initially bare Cu(111), after adsorbing 18.2 S per nm², reaction 1/2 S2(g) → S(surface), 0.66 nm² cell by rev-vdW-DF2//r2SCAN+rVV10 (remark: r2SCAN+rVV10 missed its lab check; a rebuilt layer, which a real surface needn't reach) => avg. reaction energy, zero to current coverage -1.37 eV, ΔE<sub>r</sub> averaged over the coverage interval starting at 13.7 nm⁻² and ending at this coverage -1.00 eV
initially bare monoclinic HfO2(-111), after replacing 5.3 O per nm² by 2 Br each, reaction O(surface) + Br2(g) → 2 Br(surface) + 1/2 O2(g), 1.31 nm² cell by HSE06//r2SCAN+rVV10 (remark: not checked against measurements; a rebuilt layer, which a real surface needn't reach) => avg. reaction energy, zero to current coverage 0.86 eV
H-terminated Si(111) (one H per top Si atom) with 7.8 H per nm² replaced by F, reaction H(surface) + 1/2 F2(g) → F(surface) + 1/2 H2(g), surface area of 1.15 nm² per cell by rev-vdW-DF2//r2SCAN+rVV10 (remark: r2SCAN+rVV10 missed its lab check on metals) => avg. reaction energy, zero to current coverage -3.64 eV
initially bare Al(111), after adsorbing 3.6 N per nm², reaction 1/2 N2(g) → N(surface), 0.83 nm² cell by RPBE//r2SCAN+rVV10 (remark: r2SCAN+rVV10 missed its lab check; a rebuilt layer, which a real surface needn't reach) => avg. reaction energy, zero to current coverage -1.04 eV, ΔE<sub>r</sub> averaged over the coverage interval starting at 1.2 nm⁻² and ending at this coverage -1.27 eV